Calculated properties

Task: estimate the transition-state theory on r²SCAN+rVV10 result for the reaction OH* + OctPO3H2 → C8H18O3P* + H2O (OctPO3H2 = octylphosphonic acid) on a-Al2O3 with a surface OH coverage of 7.2 per nm² (in-plane cell area 2.22 nm², pressure of the gas 10 Pa) (remark: not checked against measurements; one patch of a glass that a learned potential made; other bonds change too; the path is probably at a poor site; the slab has a lower form; with estimated vibrations).
Answer: Arrhenius-form activation energy for release of the gaseous product from the surface at 250 °C 0.53 eV, log10 of the pre-exponential of the product desorption step in s⁻¹ at 250 °C 17.8 and common logarithm of k_des in s⁻¹ for the volatile product at 250 °C 12.7

Q: What does transition-state theory on r²SCAN+rVV10 give for the reaction OH* + MeSO3H → O3SMe* + H2O (MeSO3H = methanesulfonic acid) on amorphous SiO2 with 4.1 OH per nm² (1.45 nm² cell, gas at 10 Pa) (remark: not checked against measurements; one patch of a glass that a learned potential made; the slab has a lower form)?
A: The Arrhenius-form activation energy for release of the gaseous product from the surface at 250 °C is 0.33 eV, the log10 of the pre-exponential of the product desorption step in s⁻¹ at 250 °C is 15.0 and the common logarithm of k_des in s⁻¹ for the volatile product at 250 °C is 11.9.

Task: estimate the transition-state theory on optB88-vdW//r²SCAN+rVV10 result for the reaction Mo(cht)(CO)2* + H2 → Mo(cht)(CO)2(H2) (which leaves the surface) on amorphous Si3N4 (4.3 NH2/nm², 4.3 NH/nm²) after the reaction Mo(cht)(CO)3 → Mo(cht)(CO)2* + CO (in-plane cell area 1.16 nm², pressure of the gas 10 Pa) (remark: not checked against measurements; its edge-sharing tetrahedra may be unusually reactive; one patch of a glass that a learned potential made; the slab has a lower form).
Answer: Arrhenius-form activation energy for release of the gaseous product from the surface at 250 °C 0.64 eV and common logarithm of k_des in s⁻¹ for the volatile product at 250 °C 11.4

Q: What does transition-state theory on ωB97M-V//r²SCAN+rVV10 give for the reaction [C6H6N]* + Hf(MeCp)2Me2 → Me* + [C6H6N]Hf(MeCp)2Me (Hf(MeCp)2Me2 = dimethylbis(methylcyclopentadienyl)hafnium) at a full inhibitor layer of aniline (bound by aniline + OH* → C6H6N* + H2O; 4.2 per nm²) on amorphous HfO2 with 6.7 OH per nm² (1.19 nm² cell, gas at 10 Pa) (remark: not checked against measurements; one patch of a glass that a learned potential made; with estimated vibrations)?
A: The Arrhenius-form activation energy for release of the gaseous product from the surface at 250 °C is 1.30 eV and the common logarithm of k_des in s⁻¹ for the volatile product at 250 °C is 7.4.